Simulation summary

Zr2Lu3YP6 in No. 38, -1.5% biaxial strain in the (010) plane | SOGGA | average DOS within approximately ±0.4 eV of the Fermi level 0.265 states/eV per atom